Calculated properties

BaLaCu2Zn2 (space group P-3m1); DFT-r2SCAN; D(E) averaged from about 0.2 eV below to about 0.2 eV above EF 0.645 states/eV per atom; isotropically averaged Drude plasma energy 4.309 eV; unscreened plasma energy in the basal plane 4.840 eV; c-axis Drude plasma frequency 2.977 eV; direction-averaged resistivity scaling figure of merit (ρ0λ) 15.17 10⁻¹⁶ Ω m²; basal-plane ρλ 12.40 10⁻¹⁶ Ω m²
TaSnSSe3 (space group P3m1); r²SCAN+D3(BJ)-ATM; D(E) averaged from about 0.2 eV below to about 0.2 eV above EF 0.365 states/eV per atom
Sr-Ca-Pt-Ga compound SrCaPt2Ga (space group Imm2); r²SCAN+SOC; D(E) averaged from about 0.2 eV below to about 0.2 eV above EF 0.362 states/eV per atom
Ni-Pt-Co compound NiPt3Co4 (space group C222); DFT-r2SCAN; D(E) averaged from about 0.2 eV below to about 0.2 eV above EF 0.724 states/eV per atom; spin polarisation of the electronic states near the Fermi level -60.23 %; largest local magnetic moment (spin contribution) 2.112 μ_B
Mg2Si (space group P-62m); TM; D(E) averaged from about 0.2 eV below to about 0.2 eV above EF 0.237 states/eV per atom
W-Al compound W2Al3 (space group P4/m); MS-B86bl; D(E) averaged from about 0.2 eV below to about 0.2 eV above EF 0.603 states/eV per atom
CrB-type nickel monoboride, shear strain of +6.75% between the [100] and [010] directions; MVS; D(E) averaged from about 0.2 eV below to about 0.2 eV above EF 0.288 states/eV per atom; average Fermi velocity 4.659 10⁵ m/s
BaLaCuO4 (space group I4mm), +2% biaxial strain in the (001) plane; DFT-HSE06 (remark: doubtful: it relaxed to a cell whose proportions differ from the given one's by over 8%); D(E) averaged from about 0.2 eV below to about 0.2 eV above EF 0.256 states/eV per atom; total energy per atom referenced to zero strain 5.228 meV per atom; average in-plane normal stress (+ tensile, − compressive) 2.866 GPa
BaIr2P2 (barium iridium phosphide) (space group I4/mmm), cell parameters taken from BaIr2As2; MS2; D(E) averaged from about 0.2 eV below to about 0.2 eV above EF 0.531 states/eV per atom
Na2Rh (space group Fm-3m), at 4 GPa; DFT-PBEsol; D(E) averaged from about 0.2 eV below to about 0.2 eV above EF 1.459 states/eV per atom; average Fermi velocity 1.623 10⁵ m/s; largest local magnetic moment (spin contribution) 0.000 μ_B
Ca-Cu-In compound CaCu2In (space group Fm-3m); AM05; D(E) averaged from about 0.2 eV below to about 0.2 eV above EF 0.467 states/eV per atom; average Fermi velocity 7.312 10⁵ m/s
TiSnTe4 (titanium tin telluride) (space group P3m1); DFT (LDA); D(E) averaged from about 0.2 eV below to about 0.2 eV above EF 0.604 states/eV per atom
HfNbSiN (space group R3m); DFT-r2SCAN; D(E) averaged from about 0.2 eV below to about 0.2 eV above EF 0.242 states/eV per atom; average Fermi velocity 3.866 10⁵ m/s; isotropically averaged Drude plasma energy 2.611 eV; unscreened plasma energy in the basal plane 2.820 eV; c-axis Drude plasma frequency 2.132 eV; direction-averaged resistivity scaling figure of merit (ρ0λ) 33.05 10⁻¹⁶ Ω m²
Cu2SnTe3 (copper tin telluride) (space group Imm2); DFT-r2SCAN; D(E) averaged from about 0.2 eV below to about 0.2 eV above EF 0.092 states/eV per atom
In3PSb2 (space group P3m1); DFT-PBEsol; D(E) averaged from about 0.2 eV below to about 0.2 eV above EF 0.058 states/eV per atom; Voigt–Reuss–Hill shear modulus 22.13 GPa; polycrystalline Young's modulus (Hill) 57.57 GPa; single-crystal elastic constant C11 80.42 GPa; single-crystal elastic constant C12 33.39 GPa; single-crystal elastic constant C13 28.69 GPa
MnRuNiAl (space group F-43m), +2.25% uniaxial strain along [001]; SCAN+rVV10; D(E) averaged from about 0.2 eV below to about 0.2 eV above EF 0.472 states/eV per atom; average Fermi velocity 1.763 10⁵ m/s; spin polarisation of the electronic states near the Fermi level 82.26 %; largest local magnetic moment (spin contribution) 3.426 μ_B; total energy per atom referenced to zero strain 4.108 meV per atom; applied uniaxial stress (σ > 0 for tension) 4.427 GPa